Mg4IrCu (space group I422) was studied in HSE06, where its density of states within about 0.4 eV of the Fermi level equals 0.202 states/eV per atom.
The neutral P self-interstitial (P_i) in Pd6Y2P3 (space group P31m) (33-atom cell) was studied in WC, where its density of states within about 0.4 eV of the Fermi level equals 0.416 states/eV per atom.